{"formula": "Ag5CuNi2", "sg": "P2/m", "xc": "PBEsol", "calculated density [g/cm³]": 10.33, "average nearest-neighbour interatomic distance [Å]": 2.668, "unit-cell edge length a [Å]": 4.738, "lattice constant b [Å]": 2.757, "unit cell dimension c [Å]": 9.022, "cell angle beta (conventional cell) [degrees]": 100.7}